First-principles data

An ordered monolayer of the amine C8H19N (R-NH2 → RNH2*, R = octyl) on unpassivated (10-10) face of wurtzite ZnO (areal density 2.98 nm⁻², 1-molecule supercell) was studied in optB88-vdW on rev-vdW-DF2 geometries (remark: this kind of calculation missed its lab check; such changes were mostly too negative), where its vacuum level shift ΔE<sub>vac</sub> on coating, excluding band bending equals -2.07 eV.
A Si atom (in Cl2HSi; bonded to H and 2 Cl, and to N of the surface) of reacted SiHCl3 (split into Cl2HSi (on Ga and N) and Cl (on Ga)) on bare GaN(10-10) (coverage 1.01 per nm²) was studied in r2SCAN ΔSCF on r2SCAN+rVV10 geometries (remark: its lab check passed, but had no case like this; other products may be lower), where its Si 2p3/2 BE (vs. E<sub>vac</sub> of the adsorbate-free surface, one-point calibration to experiment) equals 107.52 eV.
Within HSE06, interstitial oxygen close to the interface of m-HfO<sub>2</sub>(001) with amorphous SiO<sub>2</sub> (0.3 Å into the monoclinic HfO2 from interface 2, bonded to 2 O at charge +2, bonded to 2 Hf + 1 Si at charge -2) (remark: one site in one model; this method missed its lab check) is found to have a Fermi-contact term A<sub>iso</sub> for O-17, atom of highest spin density, q = -1 of -46.0 MHz.
An O atom (bonded to 1 In and 3 Zn; 3.11 Å from the defect) at interstitial H (charge -1; as a hydroxyl; nearest metals Zn at 2.5 Å, Zn at 2.6 Å, Zn at 2.7 Å, Zn at 2.7 Å and Zn at 2.8 Å) in non-crystalline In-Zn oxide of metal composition In:Zn = 1:3 was studied in r2SCAN (remark: not checked against measurements; a learned potential made the glass; it may ionize in a larger cell; metals trap two of the electrons, and in HSE06 such forms are almost never as stable as charge +1; includes a lasting rearrangement of the glass; without the cell's charged background, about 0.2 eV higher per unit of positive charge; with the core hole its sign may differ), where its initial-state chemical shift of the O 1s binding energy from its mean in the defect-free film equals 0.23 eV and its O 1s binding energy shift without final-state effects, relative to the same atom in the absence of the defect equals -0.22 eV.
a freestanding (101)-oriented HfO<sub>2</sub> thin film 8 cation layers thick, cut from the ferroelectric orthorhombic Pca2_1 phase (c as the polar axis, uptake of 5 H<sub>2</sub>O per surface in a 36 Å² cell) was studied in r2SCAN on r2SCAN+rVV10 geometries (remark: not checked against measurements; includes the effect of the field from its faces' net charge), where its relative energy ΔE taking the bulk m-phase (P21/c) and isolated H<sub>2</sub>O at 0 K as zero equals -112.5 meV per cation.
An O atom (neighbours Ga at 1.89 Å (which has 4 O), Ga at 1.90 Å (4 O), Ga at 1.99 Å (4 O), Zn at 2.48 Å (4 O); 2.62 Å from the defect) at an O vacancy (charge +2; the missing O was bonded to 1 Ga and 3 Zn; nearest metals Ga at 2.2 Å, Zn at 2.7 Å, Zn at 2.8 Å, Zn at 2.8 Å and Zn at 3.1 Å) in amorphous Ga-Zn oxide (Ga:Zn = 1:1) (1 eV broadening, energy scale calibrated to ZnO's measured peak) was studied in LAK with a full core hole on r2SCAN geometries (remark: such values missed their lab check; a learned potential made the glass; includes a lasting rearrangement of the glass), where its oxygen K-edge photoabsorption onset (defined by σ reaching 0.25 Mb) equals 533.15 eV, its E<sub>centroid</sub> (O K-edge XAS, 528–548 eV) equals 538.24 eV and its energy of the sole O K-edge XANES peak equals 534.7 eV.
Within RPBE//rev-vdW-DF2, the surface reaction MoOCl<sub>3</sub>_ads → MoOCl<sub>2</sub>_ads + Cl_ads on Mo(110) with 8.0 × 10¹⁴ cm⁻² of preadsorbed Cl (surface cell area 1.12 nm²) (remark: the barrier may be too high, as the path starts above the reactants' lowest state) is found to have a transition-state energy relative to the gas-phase reactant of 2.43 eV and a change in transition-state energy from the clean surface, with both energies relative to the gas of 5.43 eV.
substitutional C on the O site in the TiN(001)/m-HfO<sub>2</sub>(010)/TiN(001) MIM stack, O-rich by 3.7 per nm² (3-fold Hf-coordinated site in m-HfO<sub>2</sub>, 9.9 Å from the electrode's outermost plane at interface 1, 9.4×10¹³ cm⁻²) was studied in LAK (remark: one site in one model), where its charge state at the electrode Fermi level equals -1 e, its defect-induced gain in Bader electrons of the electrode equals -0.45 and its net Bader charge of the C atom equals -1.54 e.
Within r2SCAN, lanthanum diffusing by the vacancy mechanism in TaN (tantalum(III) nitride) [P-62m, no. 189] (Ta-substitutional, in a pair with V_Ta, rich limits at Δμ<sub>i</sub> = 0 or zero vacancy formation energy, whichever is reached first, without other compounds) (remark: this method missed its lab check; may not be converged with the cell's size; a structure wasn't relaxed in its final electronic state; diffusion in real samples may be far faster) is found to have a diffusion activation energy at the equilibrium vacancy concentration under Ta-rich conditions of 7.53 eV and a diffusion activation energy at the equilibrium vacancy concentration under N-rich conditions of 4.83 eV.
Within G0W0@ωB97X-D3(BJ)//ωB97X-D3(BJ), gaseous Co(NH2)(iPr-amd) (name: amido(N,N'-diisopropylacetamidinato)cobalt) (remark: not checked against measurements) is found to have a binding energy of occupied level 1 counted down from the HOMO, degenerate levels counted once of 7.6 eV, a binding energy of occupied level 2 counted down from the HOMO, degenerate levels counted once of 8.3 eV, a binding energy of occupied level 3 counted down from the HOMO, degenerate levels counted once of 8.4 eV, a binding energy of occupied level 4 counted down from the HOMO, degenerate levels counted once of 8.5 eV, a binding energy of occupied level 5 counted down from the HOMO, degenerate levels counted once of 8.7 eV and a binding energy of occupied level 6 counted down from the HOMO, degenerate levels counted once of 9.1 eV.
Dissolved Ca in Ta [Im-3m] was studied in r2SCAN (remark: this method missed its lab check on differences between solutes; may not be converged with the cell's size; this route is in doubt), where its equilibrium activation enthalpy of vacancy-assisted diffusion, with its most stable site as the zero of energy equals 3.09 eV.
Aluminum-site gallium complexed with aluminum-site yttrium in sapphire (aluminum(III) oxide) (+1 charge state, S = 1/2, symmetry close to C1) was studied in DD-PBE0 on HSE06 geometries, where its total spin population on the Al atoms equals -0.02 electrons, its total spin population on the Ga atoms equals 0.00 electrons, its total spin population on the O atoms equals 1.02 electrons and its total spin population on the Y atoms equals 0.00 electrons.
An O atom (bonded to 1 Ga and 3 Zn at 1.86 to 2.10 Å) in non-crystalline Ga-Zn oxide of metal composition Ga:Zn = 1:5 (quenched structure 6, no defects) was studied in r2SCAN with semicore states (remark: such values missed their lab check; a learned potential made the glass; the sign means little, as η is near 1), where its ¹⁷O C_Q equals 2.83 MHz.
Within rev-vdW-DF2, the surface reaction CF<sub>3</sub>CHCHC(CF<sub>3</sub>)O* → CF<sub>3</sub>CCHC(CF<sub>3</sub>)O* + H* over θ-CuAl<sub>2</sub>(101) (Al/Cu termination) (remark: this method missed its lab check) is found to have a transition-state energy relative to the gas-phase reactant of -0.92 eV.
A Cl atom (bonded to Ti of the surface) of the adsorbed product of the step TiCl4 → TiCl3* + Cl* on bare TiN(100) (coverage 0.86 per nm²) was studied in RPBE ΔSCF on r2SCAN+rVV10 geometries (remark: its lab check passed, but had no case like this; not fully relaxed in its magnetic state; the product may have lower forms), where its E<sub>B</sub>(Cl 2p3/2) (E<sub>F</sub> = 0, calibrated to one experimental line) equals 198.02 eV.
Aluminum-site antimony in ordered In<sub>0.25</sub>Al<sub>0.75</sub>P [P-43m, no. 215] (alloy with ordered site occupancies) was studied in DD-RSH-CAM, where its free-to-bound emission linewidth at 300 K (hole capture in charge state +1) equals 0.32 eV.